DFT results

| formula | system | theory | remark | result |
|---|---|---|---|---|
| the reaction W(CH3)* → W(CH2)* + H* on Si-terminated tetragonal WSi2(112) | - | optB88-vdW//rev-vdW-DF2 | this method puts whole depositions too far uphill | surface reaction energy ΔE, each adsorbate in its own cell 0.01 eV |
| otherwise H-covered 4H-SiC(11-20) | reaction Br* + H* → HBr(g) (recombinative desorption) at two bonded surface atoms (Si-Br and C-H), 1.07 nm² cell | ωB97M-V//r2SCAN+rVV10 | not checked against measurements | reaction energy ΔEr to the isolated products 4.12 eV; ΔEr to the adsorbed product state, prior to desorption 3.72 eV; desorption energy of the gaseous product 0.40 eV |
| Mo(CO)2(NO)* → Mo(CO)(NO)* + CO* on Mo(111) | - | r2SCAN+rVV10//rev-vdW-DF2 | this method puts whole depositions too far uphill | surface reaction energy ΔE, each adsorbate in its own cell -0.08 eV |
| amorphous SiO2 with 4.1×10¹⁴ OH/cm² | reaction O-[C4H12NSi]* + HfCp(OMe)3 → O-Hf(C5H5)(OMe)2* + [C4H12NSi]OMe (HfCp(OMe)3 = (cyclopentadienyl)trimethoxohafnium) at a full inhibitor layer of bis(dimethylamino)dimethylsilane (bound by SiMe2(NMe2)2 + H* → SiC4H12N* + C2H7N; 2.1 per nm²), less one molecule per cell,, 1.45 nm² supercell | optB88-vdW//r2SCAN+rVV10 | not checked against measurements; one patch of a glass that a learned potential made; the reference layer relaxed to a lower form; the slab has a lower form | ΔEr for forming the adsorbed products from the non-interacting reactants -0.33 eV; ΔEr for non-interacting reactants going to non-interacting products -0.04 eV |
| bare Ru(0001) slab | reaction [C4H7O]* + Hf(NEtMe)4 → NEtMe* + [C4H7O]Hf(NEtMe)3* (Hf(NEtMe)4 = tetrakis(ethylmethylamido)hafnium) at a full inhibitor layer of butanal (bound by butanal → C4H7O* + ½ H2; 3.8 per nm²), 1.57 nm² supercell | rev-vdW-DF2//r2SCAN+rVV10 | not checked against measurements; a product has no bond to the surface, and might desorb | ΔEr for forming the adsorbed products from the non-interacting reactants 0.14 eV |
| fluorinated α-Al2O3(0001) with 15.3 F/nm² | ligand transfer F* + CCl4 → Cl* + CFCl3, which hands Cl to a top Al atom (originally bonded to 3 O and 3 F), 1.37 nm² surface cell | r2SCAN+rVV10 | not checked against measurements; a surface atom is also pulled from its site | final-state energy before desorption, relative to the separated reactants 2.24 eV |
| Re(0001) with 3.8 F per nm² on its terrace | etch step *ReO3 + *F → ReO3F(g) (the Re is an adatom, and takes F from the terrace), 1.05 nm² cell | RPBE//r2SCAN+rVV10 | not checked against measurements | E_rxn to the isolated products 1.55 eV; energy of reaction forming the adsorbed product, lowest-energy structure found 0.20 eV; desorption energy of the gaseous product relative to its most stable adsorbed state found 1.36 eV |
| α-AlF3 (01-12) surface with one additional AlF3 unit on it | ligand transfer F* + HCOOH → HCOO* + HF, which hands HCOO to the added Al atom (originally bonded to 5 F), 1.92 nm² surface cell | rev-vdW-DF2//r2SCAN+rVV10 | not checked against measurements; the product has a lower form | energy change of reaction, separated reactants to products after desorption 0.55 eV; product desorption energy 1.40 eV |
| Si(111), with one H on each top Si atom | etch step H(g) → H (on its neighbour Si), with none of the surface's bonds parted (the first reaction of H• near the Si-Si back bond of (*Si)3SiH), 1.15 nm² cell | HSE06-D3(BJ)//r2SCAN+rVV10 | not checked against measurements | ΔE from the separated reactants to the product -0.33 eV |
| reaction Ir(MeCp)(cod)* + O* → Ir(MeCp)* + cyclo[CH(O)CH2CH2CHCHCH2CH2CH]* on Ir(211) | cod: 1,5-cyclooctadiene | optB88-vdW//rev-vdW-DF2 | this method puts whole depositions too far uphill | surface reaction energy ΔE, each adsorbate in its own cell -0.55 eV |
| H-free a-SiO_xC_y with 9 at.% C (cell composition Si42C10O64) | reaction Si-O + HCl → Si-Cl + H-O of one molecule with one Si-O bond, attack on Si bonded to 3 O and 1 C, cleaving one 1.7 Å bond to O that bridges 2 Si at 125°, site chosen for low TS energy | r2SCAN on r2SCAN+rVV10 geometries | the same calculation in r2SCAN+rVV10 missed its lab check on reaction energies; the glass is a bond-switching model | energy of reaction from the separated gas molecule and glass, negative when energetically favored -0.73 eV |
| reaction Al(N(CH3)2)I2* → Al(N(CH3)2)I* + I* on Al-terminated θ-CuAl2(001) | - | RPBE//rev-vdW-DF2 | this method puts whole depositions too far uphill | surface reaction energy ΔE, each adsorbate in its own cell -0.27 eV |